DFT results

RuSr3C4 [C2/m] | DFT-PBEsol | formation energy 0.03 eV per atom
Rh3Ti2Y [P4/mmm] | DFT-r2SCAN | formation energy -0.84 eV per atom
Ga2In3AlTe6 [Cm] | AM05 (remark: doubtful: it includes the strain energy of another functional's geometry) | formation energy -0.23 eV per atom
In2Sr3P4 [Pnnm] | DFT-r2SCAN | formation energy -1.02 eV per atom
Ag2SiSTe2 [Cmc2_1] | DFT-PBEsol | formation energy -0.11 eV per atom
Sn3Pb3S2Se4 [P-3m1] | r2SCAN+rVV10 (remark: doubtful: it includes the strain energy of another functional's geometry) | formation energy -0.58 eV per atom
BiCuBaSe3 [P2_1/m] | DFT (LDA) (remark: doubtful: it includes the strain energy of another functional's geometry) | formation energy -0.87 eV per atom
SnCSi6 [I212121] | DFT (LDA) (remark: doubtful: it includes the strain energy of another functional's geometry) | formation energy 0.19 eV per atom